Simulation summary

formula & symmetry & system & functional & remark & result \\
\hline
amorphous indium zinc oxide with an atomic In:Zn ratio of 5:1 & - & O atom (bonded to 3 In and 1 Zn; 3.67 Å from the defect) at interstitial H (charge +1; as a hydroxyl; nearest metals In at 2.6 Å, In at 2.7 Å, In at 2.9 Å, In at 3.0 Å and In at 3.2 Å) & HSE06 on r2SCAN geometries & such values missed their lab check; a learned potential made the glass & ¹⁷O C_Q -2.22 MHz \\
cobalt (Co) & P6$_3$/mmc, #194 & free-standing (0001) slab, 1.78 nm thick,, 9 atomic layers, 300 K, current along [11-20], by projection on atomic spheres & PBEsol & - & proportion of the total ballistic conductance G$_{bal}$ in atomic plane 1, counting from the top 12.6 %; proportion of the total ballistic conductance G$_{bal}$ in atomic plane 2, counting from the top 9.5 %; proportion of the total ballistic conductance G$_{bal}$ in atomic plane 3, counting from the top 12.2 %; proportion of the total ballistic conductance G$_{bal}$ in atomic plane 4, counting from the top 10.1 %; proportion of the total ballistic conductance G$_{bal}$ in atomic plane 5, counting from the top 11.2 % \\
gallium nitride (GaN) & - & Si$_\text{Ga}$–H$_\text{i}$ center, charge 0, Cs symmetry, atom: the defect's Si, with 1 H and 4 N as neighbours & r2SCAN & - & on-site force constant along the stiffest axis (all other atoms fixed) 28.2 eV/Å²; on-site force constant along the intermediate principal axis (all other atoms fixed) 27.4 eV/Å²; on-site force constant along the softest direction (all other atoms fixed) 19.8 eV/Å² \\
polar orthorhombic (Pca21) HfO2 with Ca on 6.25% of the cation sites and compensating vacancies on 3.12% of the O sites & - & (111) film at +2% biaxial strain, one quasi-random Hf30Ca2O62 cell, single domain, axis 1 the long one and 3 along the polarization as counted from fluorite & PBEsol & not checked against measurements & substrate-clamped piezoelectric constant d$_{33}$,f in the out-of-plane direction 2.71 pm/V \\
amorphous InGaZnO$_4$ cooled from the melt at 3 K/ps & - & Ga atom (bonded to 4 O; 2.96 Å from the defect) at interstitial H (charge -1; as H on metal; nearest metals Zn at 1.5 Å, Ga at 2.5 Å, Ga at 2.7 Å, In at 2.9 Å and Ga at 3.0 Å) & HSE06 on r2SCAN geometries & such values missed their lab check; a learned potential made the glass; usually not the lowest form at this charge; includes a lasting rearrangement of the glass & NQCC C_Q for Ga-71 -13.5 MHz \\
Si(001)/nitrided SiO$_2$/HfO$_2$ stack & - & O atom (bonded to 2 Hf at 1.90 to 1.94 Å with an angle of 159°; 1.0 Å into the amorphous HfO2 from the SiO2/HfO2 interface nearest the channel's lower face) in a stack & PBEsol ΔSCF on HSE06 geometries & atoms' shifts narrowly missed their lab check; one small model of the interface; a final state kept from drawing electrons into an empty level; includes this model's interface dipole & O 1s binding energy minus its mean inside the amorphous SiO$_2$ on the top side of the channel -1.51 eV; initial-state term of the O 1s XPS chemical shift, measured from the mean peak position within the amorphous SiO$_2$ layer on the upper channel surface -0.43 eV; screening contribution to the O 1s binding-energy shift, referenced to the average inside the amorphous SiO$_2$ on top of the channel -1.08 eV \\
the aqueous cleavage of the Si-Si bond of Si(OH)3-SiH3 (a cluster model of silicon) by water (helped by HF) & - & 3 further explicit waters, etchant at 1 mol/L, an alternative to the lowest path found, associative path & DLPNO-CCSD(T)/CBS//B3LYP-D4 plus ωB97M-V/SMD solvation & this method missed its lab check; a structure keeps a stray imaginary mode & activation free energy at 25 °C (largest rise from the reactants or any earlier minimum) 125.9 kJ mol⁻¹ \\
native oxide of molybdenum, modeled as amorphous MoO$_3$ with 4.1 OH per nm² & - & reaction Mo(CO)6 → Mo(CO)5* + CO, 1.46 nm² cell, gas at 10 Pa & transition-state theory on rev-vdW-DF2//r2SCAN+rVV10 & this method missed its lab check on sticking probabilities; from a constrained structure, not a true saddle; one patch of a glass that a learned potential made; with estimated vibrations & Arrhenius activation energy of the reaction from the adsorbed state at 250 °C 1.40 eV; log10 of the first-order rate constant for reaction of the adsorbed species, in s⁻¹, at 250 °C -0.7; log10 γ (γ = reaction probability per collision) at 250 °C -12.9 \\
reaction Ni(dmap)2* → Ni(dmap)* + dmap* on Al/Ni-terminated NiAl(110) & - & dmap: 1-dimethylamino-2-propoxide & RPBE//rev-vdW-DF2 & the barrier may be far too high, as the path may not begin at the reactant's lowest pose; DFT didn't follow the whole path & E$_a$ from the adsorbed reactant 0.78 eV; transition-state energy referenced to the vapour-phase reactant 0.49 eV \\
otherwise H-passivated 4H-SiC(000$\bar{1}$) surface with bilayer-high steps & - & reaction SiHCl3(g) → SiCl3* + H* (dissociative adsorption; SiCl3 goes to the C atom and H to the Si atom) at an atom of a step's edge and a top atom bonded to it (bare Si and bare C), 2.62 nm² cell & RPBE//r2SCAN+rVV10 & r2SCAN+rVV10 missed its lab check on barriers & activation energy from the adsorbed state 0.22 eV; apparent barrier referenced to separated reactants 0.44 eV; reverse activation barrier E$_a$(rev) 2.48 eV; overall activation energy, largest rise from any state to a later one 0.44 eV \\
Ru(10$\bar{1}$1) with adsorbed NH & - & - & rev-vdW-DF2 & - & net atoms-in-molecules (AIM) charge of the adsorbate -0.69 e; adsorption-induced work function shift Δφ for a surface area of 0.93 nm² per adsorbate -0.31 eV; highest harmonic wavenumber of the adsorbate 3311 cm-1 \\
NH$_2$/NH-terminated amorphous Si$_3$N$_4$ (4.3 NH$_2$/nm², 4.3 NH/nm²) & - & reaction N-H* + Hf(NMe2)4 → N-Hf(NMe2)3* + HNMe2 (Hf(NMe2)4 = tetrakis(dimethylamido)hafnium) at a full inhibitor layer of hexafluoroacetylacetone (enol) (bound by Hhfac + NH2* → C5HO2F6* + NH3; 1.7 per nm²), less one molecule per cell,, 1.16 nm² cell, gas at 10 Pa & transition-state theory on rev-vdW-DF2//r2SCAN+rVV10 & not checked against measurements; its edge-sharing tetrahedra may be unusually reactive; one patch of a glass that a learned potential made; the slab has a lower form; with estimated vibrations & log10 of net reaction events per site per second at 150 °C, disregarding competing reactions -1.1; log10 of net reaction events per site per second at 250 °C, disregarding competing reactions -1.7; log10 of net reaction events per site per second at 350 °C, disregarding competing reactions -2.2 \\
α-quartz silica & P3$_2$21, #154 & interstitial beryllium diffusion, path: the lowest for long-range travel along one line, charge +2 & r2SCAN & not checked against measurements & energy barrier to migration with the cell volume changed hydrostatically by -1.5% 0.494 eV; energy barrier to migration with the cell volume changed hydrostatically by +1.5% 0.511 eV; E$_m$ at -2% biaxial (001) in-plane strain 0.498 eV; E$_m$ at +2% biaxial (001) in-plane strain 0.521 eV; lowest migration barrier over all orientations with uniaxial stress along [100] giving -1% strain 0.502 eV; lowest migration barrier over all orientations with uniaxial stress along [100] giving +1% strain 0.497 eV \\
a vacancy of O at the head-to-tail 90° domain wall on (011) in polar orthorhombic (Pca21) HfO2 & - & a twin that exchanges b and c, by the operation (a,c,b), charge 0, defect at (0.25, 0.75, 0.75) of the non-polar parent's cell, 3-fold O site, one defect per 74 Å² of wall & r2SCAN+rVV10 & not checked against measurements & absolute energy difference between the two domains 0.001 eV \\
a shorted capacitor of tetragonal (P4mm) BaTiO3 (001) between TiN(001) electrodes & - & 16 cation planes thick, ending in TiO2 below and BaO above, rock-salt TiN strained to fit the film, abrupt single-domain model, polarized away from the top interface, planes counted from the interface that the polarization points away from & r2SCAN+rVV10 & not checked against measurements; the electrode is strained by up to 6.1% & DOS at the Fermi level in cation layer 1 0.018 per eV per cation; DOS at the Fermi level in cation layer 2 0.15 per eV per cation; DOS at the Fermi level in cation layer 3 0.0040 per eV per cation; DOS at the Fermi level in cation layer 4 0.56 per eV per cation; DOS at the Fermi level in cation layer 5 0.0060 per eV per cation; DOS at the Fermi level in cation layer 6 0.40 per eV per cation \\
gaseous CH2ClI & - & name: chloroiodomethane & PBE0-D3(BJ)//ωB97X-D3(BJ) & - & VIE 9.63 eV; adiabatic ionisation potential (AIP) 9.57 eV \\